Formula  Symmetry  Case  Theory  Remark  Result
CdCl₂  R-3m, No. 166  -  LDA  doubtful  hole mass (harmonic mean over directions) 1.245 m_e
Sr₃SeTe₂  Immm, No. 71  -  mBEEF  -  hole mass (harmonic mean over directions) 0.465 m_e
Sr₂SbNO₃  Cmcm, No. 63  -  r²SCAN  doubtful  hole mass (harmonic mean over directions) 0.793 m_e
RbIn₄I₅  I4/m, No. 87  -  TASK  -  hole mass (harmonic mean over directions) 0.594 m_e
In4AlP4As  I-4m2  -  optPBE-vdW  -  hole mass (harmonic mean over directions) 0.155 m_e
InSiTe₃  P-31m, No. 162  sheet, 2 layers thick  r2SCAN+D3(BJ)  -  hole mass (harmonic mean over directions) 0.325 m_e
Cs2SnBr2Cl2I2  Fmmm  -  GGA-PBEsol  doubtful  hole mass (harmonic mean over directions) 0.855 m_e
Ga₃Al₂As₄Sb  Cm, No. 8  -  r²SCAN  -  hole mass (harmonic mean over directions) 0.179 m_e
Na2PtI6  R-3  -  LDA  -  hole mass (harmonic mean over directions) 0.583 m_e
Cs₄Rb₄TeSe₃  I4mm, No. 107  -  r²SCAN  doubtful  hole mass (harmonic mean over directions) 3.259 m_e
Ag₂HgSiOTeSe₂  Cm, No. 8  -  r²SCAN  doubtful  hole mass (harmonic mean over directions) 0.617 m_e
Na2LiBa3SbBi2  Amm2  -  GGA-PBEsol  -  hole mass (harmonic mean over directions) 0.169 m_e; shear modulus (Hill average) 18.13 GPa; Young's modulus (Hill average) 44.58 GPa; highest zone-centre vibration of the computed cell 240.6 cm⁻¹; energy of mixing from Na3Ba3SbBi2 and Li3Ba3SbBi2 in the P-62m structure -1.615 meV/atom; Poisson's ratio (Hill average) 0.229
SrCa₅Ga₄P₈  C2, No. 5  -  SCAN+rVV10  -  hole mass (harmonic mean over directions) 0.326 m_e
CrAlF6  R-3  -  GGA-PBEsol  doubtful  hole mass (harmonic mean over directions) 5.995 m_e
Pb2CdSe2Te  P-3m1  -  WC  -  hole mass (harmonic mean over directions) 0.642 m_e
KRhSe₂  P-3m1, No. 164  -  GGA-PBEsol  -  hole mass (harmonic mean over directions) 1.290 m_e; shear modulus (Hill average) 30.92 GPa; Young's modulus (Hill average) 78.89 GPa; elastic constant C11 114.9 GPa; elastic constant C12 42.83 GPa
Cs₂HfBr₅I  I4mm, No. 107  -  GGA-PBEsol  -  hole mass (harmonic mean over directions) 0.827 m_e; shear modulus (Hill average) 6.06 GPa; Young's modulus (Hill average) 15.32 GPa; elastic constant C11 19.61 GPa; elastic constant C12 4.92 GPa; elastic constant C13 7.98 GPa
CsClF  I4/mmm, No. 139  -  r²SCAN  doubtful  hole mass (harmonic mean over directions) 5.151 m_e
PdTeO₃  P2₁/m, No. 11  -  GGA-PBEsol  -  hole mass (harmonic mean over directions) 1.484 m_e
Rb₂Cu₂Mn₂Te₃S  C2, No. 5  -  r²SCAN  not the ground state; doubtful  hole mass (harmonic mean over directions) 0.512 m_e
NbSe2IBr  P-1  -  rVV10  doubtful  hole mass (harmonic mean over directions) 1.430 m_e
MoTe₂  P-6m2, No. 187  sheet, 2 layers thick  HSE  doubtful  hole mass (harmonic mean over directions) 0.555 m_e
WMoSSe₃  P2₁/m, No. 11  sheet, 1-layer  TM  -  hole mass (harmonic mean over directions) 0.526 m_e
Zr₂TiPd₄Sb₄  I-42m, No. 121  -  GGA-PBEsol  -  hole mass (harmonic mean over directions) 0.576 m_e; energy of mixing from Zr3Pd4Sb4 and Ti3Pd4Sb4 in the I-42m structure 5.579 meV/atom